| Formula | Symmetry | System | Functional | Remark | Result | experiment |
|---|---|---|---|---|---|---|
| Ba2 Ca1 O12 Sr1 Ti4 | No. 139 | - | MACE-MPA-0 (machine-learned potential) | - | bulk modulus B0 174 GPa | - |
| HfO2 | - | (100) film, about 9 Å thick | DFT-LDA | - | CBM depth below vacuum 2.08 eV | - |
| Cd1 Ge1 O6 Sn1 Zn1 | No. 146 | - | SevenNet-0 (machine-learned potential) | - | V/N 12.7 Å^3/atom | - |
| Ge2 Si2 W1 Zr1(010) slab | No. 38 | 7.1 Å film | DFT (PBE) | - | surface energy 1.48 J/m2 | - |
| rhombohedral Bi | R-3m | (11-20) surface, 11.4 Å film | RPBE | - | vacuum work function 4.10 eV | Bi (R-3m): work function = 4.22 eV (relatively uncertain, photoemission) |
| FeNbO4 (iron(III) niobate) | No. 65 | (010) surface, 6.7 Å film | DFT (PBEsol) | not the ground state | magnetic moment per atom 0.82 Bohr magnetons per atom | - |
| WP2 | Cmc21 | (010) surface, 16.7 Å film | PET-OMat-S (machine-learned potential) | - | surface energy 1.24 J/m2 | - |
| Li1 Na1 Nb1 O6 Ta1 | No. 146 | point defect Li(i) (q = 0), 40-atom cell | DFT (PBEsol) | doubtful | total spin magnetic moment of the cell 0.000 μ_B; largest atomic spin magnetic moment 0.000 μ_B | - |
| Ge7Si | P3m1 | neutral Si vacancy, 32-atom cell, Ge-rich | DFT (PBEsol) | - | E_f 2.29 eV | - |
| rock-salt yttrium monoselenide | No. 225 | point defect P(Se), 6.25% P | DFT (PBE) | - | electronic density of states near the Fermi level (within about 0.4 eV) 0.507 states/eV per atom | - |
| MgSnN2 (magnesium tin nitride) | No. 160 | (11-20) surface, 6.8 Å film | DFT-LDA | - | surface energy 1.61 J/m2 | - |
| C2 Ta1 V1(110) slab | No. 123 | 10.8 Å film | PET-OMAD-S (machine-learned potential) | - | surface energy 1.42 J/m2 | - |